{"compound": "AlBN2", "space_group": "R3m, no. 160", "system": "ε_biax = +2% in the (0001) plane", "method": "HSE06+BSE", "refractive index at 589 nm with excitons": 2.296}
{"compound": "HfGaAl2", "space_group": "P4/mmm, no. 123", "method": "SG4", "formation energy [eV per atom]": -0.40}